Task: estimate the r²SCAN result for an O atom (bonded to 3 In and 1 Ga; 3.13 Å from the defect) at an O vacancy (charge 0; the missing O was bonded to 3 In and 1 Zn; nearest metals In at 1.7 Å, In at 1.8 Å, In at 2.7 Å, Zn at 2.7 Å and In at 3.6 Å) in amorphous In-Ga-Zn oxide (In:Ga:Zn = 5:1:3) (remark: such values missed their lab check; a learned potential made the glass; the sign means little, as η is near 1).
Answer: ¹⁷O quadrupolar coupling constant C_Q 2.43 MHz and asymmetry parameter of the nuclear quadrupole interaction 0.96

Task: estimate the DLPNO-CCSD(T)/CBS//B3LYP-D4 plus ωB97M-V/SMD solvation result for aqueous Si-Sn scission with F⁻ as the etching species (SiH3-SnH3 cluster for SiGeSn) (extra explicit waters: 3, etchant: 1 M, mechanism: associative) (remark: this method missed its lab check; no saddle was found, so a constrained structure stands in for it).
Answer: Gibbs free energy of TS2 (Si–Sn bond cleavage) relative to the separated reactants at 25 °C 34.4 kJ/mol and ΔG(TS3, Si–O formation) vs. separated reactants at 25 °C 32.3 kJ/mol

Q: What does RPBE give for Mn at the coincidence-site-lattice interface Ru(0001)/β-Si3N4(0001) (Γ = 1/1.58 atoms/nm², 25:3 interface supercell, twisted by 30°, Si3N4 lattice strained 2.6% and 2.6%) (remark: the same calculation in r2SCAN missed its lab check; an idealized interface, with no sites tried inside the Si3N4)?
A: The Rice-Wang embrittlement energy per solute atom, signed negative for embrittlers and positive for cohesion enhancers, solute ending up on the Ru fracture surface is 0.19 eV.

Task: estimate the LAK on r²SCAN geometries result for an O atom (bonded to 1 In, 1 Ga and 1 Zn; 3.56 Å from the defect) at interstitial H (charge +1; as a hydroxyl; nearest metals Zn at 2.3 Å, Ga at 2.4 Å, Zn at 2.7 Å, In at 2.8 Å and Ga at 2.9 Å) in amorphous InGaZnO_x (In/Ga/Zn molar ratio 3/1/2) (remark: such values missed their lab check; a learned potential made the glass).
Answer: ¹⁷O quadrupolar coupling constant C_Q -4.10 MHz

Q: What does ωB97X-D3(BJ) give for gaseous ZnMeF⁺ (doublet, cation of: fluoro(methyl)zinc)?
A: The E_ZPE is 0.933 eV, the smallest harmonic wavenumber is 73 cm^-1 and the max. harmonic vib. freq. is 3210 cm^-1.

Q: What does PBEsol ΔSCF on r²SCAN geometries give for an O atom (bonded to 3 Hf at 2.00 to 2.13 Å; 2.4 Å from the defect's centre; 4.1 Å into the amorphous HfO2 from the electrode's outer plane) at interstitial O (2.2 Å into the amorphous HfO2 from the electrode's outer plane) in a stack of amorphous HfO2 sandwiched between TaN(001) electrodes with 4.8 additional O atoms/nm² (remark: atoms' shifts narrowly missed their lab check; one small model of the interface; the stack has a lower, rebuilt form; the shift's zero is unsure by a few tenths of an eV)?
A: The O 1s core-level shift relative to the mean binding energy 3 to 5.5 Å from the metal in defect-free amorphous HfO2 is 0.12 eV, the initial-state term of ΔEB(O 1s) relative to the mean EB at 3–5.5 Å from the metal in defect-free amorphous HfO2 is 0.01 eV and the core-hole screening contribution to the O 1s binding energy shift, referenced to the average over sites 3–5.5 Å from the metal in defect-free a-HfO2 is 0.11 eV.

Q: What does PBEsol ΔSCF on HSE06 geometries give for a Ga atom (bonded to 4 N at 1.93 to 1.96 Å; 0.8 Å into the Al0.25Ga0.75N from the interface at the metal face (0001) of Al0.25Ga0.75N) in a stack of Si3N4 on the polar faces of Al0.25Ga0.75N (remark: atoms' shifts narrowly missed their lab check; one small model of the interface)?
A: The Ga 2p binding energy shift relative to the average inside the Al0.25Ga0.75N layer is 0.10 eV, the Ga 2p core-level shift in the initial-state approximation, referenced to the mean line inside the Al0.25Ga0.75N is 0.04 eV and the final-state contribution to the Ga 2p core-level shift relative to the mean line inside the Al0.25Ga0.75N is 0.06 eV.

Q: What does r²SCAN give for slip by 1/2[1-11] on the (110) plane in cobalt aluminide (CoAl) (No. 221) (εxx = εyy = +2%, with x and y in the plane) (remark: not checked against measurements)?
A: The unstable stacking fault energy γ_usf with relaxation only normal to the slip plane is 1620 mJ/m², the fractional slip displacement at the energy maximum, relaxed only along the plane normal is 0.64, the τ_max (relaxed only along the normal) is 18.00 GPa and the γ-surface energy at the full slip vector, atoms relaxed only perpendicular to the slip plane is 1498 mJ/m².

Task: estimate the harmonic transition-state theory on optB88-vdW//rev-vdW-DF2 result for RhF5* → RhF4* + F* on Al/Rh-terminated RhAl(110) (remark: the same calculation in rev-vdW-DF2 missed its lab check on barriers).
Answer: lg(k_fwd/s⁻¹) at 200 °C 12.3, lg(k_fwd/s⁻¹) at 300 °C 12.4, lg(k_fwd/s⁻¹) at 400 °C 12.4 and log10 kb (s⁻¹ per site, unit coverages) at 300 °C -1.8

Task: estimate the r²SCAN+rVV10 + transition-state theory with a kT/h prefactor result for the •Si≡C3 defect near the interface of SiO2 on polar-face 4H-SiC in model 3 (0.6 Å into the 4H-SiC from interface 1, the Si face, (0001), of 4H-SiC against SiO2, total charge 0, reaction: Si• + H2 → Si-H + H) (remark: one path at one site in one model; the released atom ends up bonded, not free; the same calculation in HSE06 missed its lab check).
Answer: log10 of the ZPE-corrected reverse rate constant in s⁻¹ at 125 °C -11.9 and log10 of the ZPE-corrected reverse rate constant in s⁻¹ at 400 °C -1.5

Q: What does rev-vdW-DF2//r²SCAN+rVV10 give for the reaction MoO2Cl2 → MoO2Cl* + Cl* at a full inhibitor layer of butanoic acid (bound by nPrCOOH → C4H7O* + O* + ½ H2; 3.9 per nm²) on bare Mo(110) surface (1.54 nm² surface unit cell) (remark: not checked against measurements; the inhibitors move aside, over an unknown barrier)?
A: The adsorbed-product state energy with respect to the isolated reactants is -1.08 eV.

Q: What does scalar-relativistic CCSD(T) give for the Ar + Cr system (two neutral atoms in free space) (lowest electronic state found, relative to the separated-atom limit) (remark: not checked against measurements)?
A: The E_int at R = 0.2 Å is 8297.8 eV, the E_int at R = 0.25 Å is 5260.7 eV, the E_int at R = 0.3 Å is 3449.8 eV, the E_int at R = 0.35 Å is 2352.5 eV, the E_int at R = 0.4 Å is 1648.3 eV and the E_int at R = 0.45 Å is 1186.2 eV.

Q: What does one-shot HSE06 on r²SCAN+rVV10 orbitals and geometries give for a substrate-free ZrO2 film 5 cation layers thick, cut parallel to the (-111) plane of the monoclinic P21/c crystal (clean surface, 2×1 supercell) (remark: not checked against measurements; the k-mesh can miss a band edge)?
A: The ionization energy averaged over both surfaces is 7.60 eV, the χ (mean of both faces) is 2.49 eV and the computed bandgap energy (counting any surface states) is 5.11 eV.

Q: What does LDA on r²SCAN+rVV10 geometries give for an unsupported (101) nanosheet comprising 5 cationic layers of orthorhombic Pbcn-Hf0.5Zr0.5O2 (indexed with a = 4.9 Å, b = 5.7 Å, c = 5.2 Å, alternating Hf/Zr layers, no adsorbates) (remark: not checked against measurements; it may have no barrier to the lower form; only metastable)?
A: The surface energy (mean of both faces) is 1.75 J m-2, the E − E(bulk monoclinic P21/c) is 1088.8 meV per cation and the abs. face-to-face vacuum-level offset is 0.34 eV.

Task: estimate the r²SCAN result for an O atom (bonded to 1 In and 3 Zn; 3.36 Å from the defect) at interstitial H (charge +1; as a hydroxyl; nearest metals Zn at 2.5 Å, In at 2.6 Å, Zn at 2.6 Å, Zn at 2.6 Å and Zn at 2.6 Å) in indium zinc oxide (amorphous, 1 In per 3 Zn) (remark: such values missed their lab check; a learned potential made the glass).
Answer: ¹⁷O quadrupolar coupling constant C_Q -3.37 MHz and asymmetry parameter of the nuclear quadrupole interaction 0.44

Q: What does r²SCAN ΔSCF on r²SCAN+rVV10 geometries give for an F atom (bonded to Al of the surface; accepting an H bond from F, accepting 2 H bonds from N) of reacted F2 (split into HF (with H from the slab, with no bond to the surface) and F (on Al)) on AlN(0001) with NH3 adsorbed on a quarter of the first-layer Al atoms and NH2 on all the others (adsorbed at an areal density of 1.00/nm²) (remark: not checked against measurements; the slab has an unscreened polarization field; other products may be lower)?
A: The F 1s binding energy shift relative to F bonded to F in gas-phase F2 is -7.10 eV, the fluorine 1s binding energy shift excluding final-state relaxation (measured from F bonded to one neighbouring F in F2 vapour) is -4.50 eV and the F 1s final-state shift with respect to F bound to F in gas-phase F2 is -2.60 eV.